{"compound": "SnIn3Cu4", "space_group": "Pmm2", "system": "point defect Hg_In (site 2 of 3), sublattice concentration 1/12", "method": "HSE06", "density of states within about 0.4 eV of the Fermi level [states/eV per atom]": 0.264}
{"compound": "Mg2Th", "space_group": "Fd-3m", "system": "neutral B interstitial, 24-atom cell", "method": "PBEsol", "density of states within about 0.4 eV of the Fermi level [states/eV per atom]": 0.903}
{"compound": "Al9Ni2Ba", "space_group": "P6/mmm", "system": "point defect Ag_Ni, sublattice concentration 1/4", "method": "r²SCAN", "density of states within about 0.4 eV of the Fermi level [states/eV per atom]": 0.353}
{"compound": "Os3Pu5", "space_group": "C2/c", "method": "optPBE-vdW", "density of states within about 0.4 eV of the Fermi level [states/eV per atom]": 2.848, "spin polarisation near the Fermi level [%]": 75.90, "largest spin moment on one atom [μB]": 4.908}
{"compound": "InRhZr", "space_group": "Amm2", "method": "HSEsol", "density of states within about 0.4 eV of the Fermi level [states/eV per atom]": 0.584}
{"compound": "Pd5Pt", "space_group": "P-6m2", "system": "point defect Ag_Pd (site 2 of 3), sublattice concentration 1/45", "method": "PBEsol", "density of states within about 0.4 eV of the Fermi level [states/eV per atom]": 1.802}
{"compound": "Mg3In", "space_group": "P63/mmc", "system": "neutral Mg-on-In antisite, 24-atom cell", "method": "r²SCAN", "density of states within about 0.4 eV of the Fermi level [states/eV per atom]": 0.396}
{"compound": "SrPd2InSi", "space_group": "P4/nmm", "system": "Ca substituting for Sr, 12.5% Ca", "method": "r²SCAN", "density of states within about 0.4 eV of the Fermi level [states/eV per atom]": 0.490}